crystal, space group, case, functional, remark, result
Zr3NbC2N2, Cmmm, -, r2SCAN, -, intrinsic resistivity at 300 K 23 micro-ohm cm
AlIn2N3, I-4m2, (001) plane strained biaxially by +0.75%, PBEsol on HSE06 bands+SOC, -, spherically averaged electron mobility μn (300 K) 1637 cm2/V·s; mean electron mobility in the plane of strain at 300 K 1731 cm2/V·s; electron mobility μe normal to the strain plane at 300 K 1447 cm2/V·s; directionally averaged hole mobility at 300 K 78.53 cm2/V·s; hole mobility at 300 K averaged over directions in the strained plane 80.91 cm2/V·s; hole drift mobility perpendicular to the plane of strain (T = 300 K) 73.76 cm2/V·s
RbAg3Te2, P-3m1, -, PBEsol+D3(BJ)+SOC, -, mh* (harmonic average over directions) 0.445 m₀
Sb3AsO2S4, Cm, -, HSE06+D3(BJ), doubtful: it relaxed to a cell whose proportions differ from the given one's by over 8%, mh* (harmonic average over directions) 1.345 m₀; ω_max(Γ) of the simulation cell 687.0 cm^-1
Ca2Pt2Ga, Immm, -, r2SCAN, -, ΔEf -1.0 eV atom⁻¹
Pt2TaMg, P4/mmm, -, SCAN+rVV10, -, mean atomic volume 15 A^3/atom
Ru5TaSi4, P4/mmm, (110) plane strained biaxially by -1.5%, PBEsol, -, calculated band gap 0.0 eV
yuanjiangite (SnAu), -, +2% [1-100] uniaxial strain, HSE06, "doubtful: the k-mesh, or the interpolation on it, may be too coarse; without LO-TO splitting", top zone-centre optical mode 155 cm^-1
Ti2HfPb3O9, P4mm, -, PBEsol, without LO-TO splitting, top zone-centre optical mode 810 cm^-1
ordered Zn0.25Cd0.75ZrBi, I4mm, -, r2SCAN+SOC, -, ΔEf -0.3 eV atom⁻¹
InHf5N4, Pm, -, r2SCAN+D3(BJ), -, ΔEf -1.4 eV atom⁻¹
InScKCsCl6, R3, -, r2SCAN, doubtful, electron band mass 1.99 m₀
CsRb3H4Po4, Imm2, -, LDA, -, calculated band gap 0.0 eV
Ga4AsBi3, R3m, -, HSE06, -, mean atomic volume 30 A^3/atom
ordered Ta0.5Nb0.5Co2Al3, I4/mmm, (100) plane strained biaxially by +0.5%, PET-OMAD-S (machine-learned potential), -, wavenumber of the lowest-lying optical phonon at the Brillouin zone centre (negative if imaginary) 116.6 cm^-1
Rb2HgSe, Fm-3m, -, r2SCAN, -, mean atomic volume 35 A^3/atom
Ca5SrP3At3, Cm, at a pressure of 4.5 GPa, rev-vdW-DF2, -, calculated band gap 1.4 eV
SnAuZr4C2, P-6m2, -, r2SCAN, "doubtful: the average over energy may be far from the value at the Fermi level itself, and can even change the other way", DOS near EF (about ±0.2 eV) 0.597 states/eV per atom
ordered AuGaS0.5Se1.5, C2, -, rev-vdW-DF2, -, mean atomic volume 24 A^3/atom
AgPbAlTe3, Cm, -, r2SCAN, -, wavenumber of the lowest-lying optical phonon at the Brillouin zone centre (negative if imaginary) 27.07 cm^-1
PbBaS2, Pm, -, r2SCAN, without LO-TO splitting, top zone-centre optical mode 199 cm^-1
Pb3Sn2Si3, R3m, -, HSE06, -, ΔEf 0.3 eV atom⁻¹
ordered TaMo0.5W1.5, Cmmm, -, PBEsol, -, intrinsic resistivity at 300 K 5 micro-ohm cm
Cu4PdEr, F-43m, -, PBEsol, -, mean atomic volume 14 A^3/atom